Calculated properties

glassy In$_2$O$_3$, O atom (bonded to 3 In at 2.07 to 2.13 Å), quenched sample no. 1, free of defects
functional: HSE06 on r2SCAN geometries
remark: such values missed their lab check; a learned potential made the glass
quadrupole coupling C_Q of ¹⁷O: 4.19 MHz